When In4PdPt (P4/mmm) is calculated with TM, the N(E) within ~0.2 eV of E_F is 0.397 states/eV per atom.
We ran LDA on Pt3Se4Te2 (Cm) and found that its N(E) within ~0.2 eV of E_F is 0.333 states/eV per atom.
When CaHgZnSi2 (I-4m2) is calculated with r2SCAN, the N(E) within ~0.2 eV of E_F is 0.159 states/eV per atom.
We ran GAM on Co3CuAl3 (R3m) (-1.5% uniaxial strain along [0001]) and found that its N(E) within ~0.2 eV of E_F is 0.685 states/eV per atom, its spin polarisation near the Fermi level is -53.94 % and its largest local magnetic moment (spin contribution) is 1.889 μ_B.